Formula  Space group  Case  observed  Method  Remark  Surface energy [J m⁻²]
Co2GeSi  P21  (001) surface, 13.5 Å film  -  PBE  doubtful: it includes the strain energy of another functional's geometry  1.7
HfTiSe4  I41/amd  (110) surface, 9.3 Å film  -  PBEsol  -  0.2
PdNiSi2 (100)  Pmn2_1, orthorhombic  6.8 Å thick  -  PET-OMat-S (machine-learned potential)  -  1.4
LiAlPI (11-20)  R3m, rhombohedral  6.3 Å thick  -  PBE  doubtful: the cells may differ in a second way, such as a distortion that only some of them made, so their differences needn't come from the stated change  -0.2
In4AlP4As  R3m  (11-20) surface, 8.3 Å film  -  PBE  doubtful: it includes the strain energy of another functional's geometry  0.5
RuGe  Pm-3m  (110) surface, 12.9 Å film  -  PET-OMat-S (machine-learned potential)  -  1.2
ZnSiN2 (11-20)  R3m, rhombohedral  9.3 Å thick  -  PBEsol+D3(BJ)  doubtful: it includes the strain energy of another functional's geometry  1.8
Al  Fm-3m  (001) surface, 10.0 Å film  Al (Fm-3m): mean surface energy 0.98 J/m² (crystal-vapor)  PBE  -  0.9